With ωB97M-V/SMD//B3LYP-D4 with 12 explicit outer waters, we obtain for aqueous [Pt(C5H7O2)(OH)3(H2O)2] (octahedral, singlet, ligand bound by 1 C; ligand, in any protonation state: acetylacetonate) an intrinsic atomic orbital charge summed over the explicit outer waters of -0.11 e.
Calculations on [SnCl₂(H₂O)] in water (trigonal pyramidal, singlet) with ωB97M-V/SMD//B3LYP-D4 with 12 explicit outer waters yield an intrinsic atomic orbital charge summed over the explicit outer waters of 0.08 e.
Calculations on aqueous [Ti(C6H13NO3)(OH)2] (octahedral, singlet, ligand bound by 2 alcohol O, 1 alcohol OH and 1 amine N, protonated at coordinated alcohol O; ligand, in any protonation state: triethanolamine) with ωB97M-V/SMD//B3LYP-D4 with 12 explicit outer waters yield an intrinsic atomic orbital charge summed over the explicit outer waters of -0.13 e.
With ωB97M-V/SMD//B3LYP-D4 with 12 explicit outer waters, we obtain for [Mo(C₅H₇O₂)(H₂O)₄]²⁺(aq) (octahedral, quartet, ligand bound by 2 carbonyl O; ligand, in any protonation state: acetylacetonate) an intrinsic atomic orbital charge summed over the explicit outer waters of 0.63 e.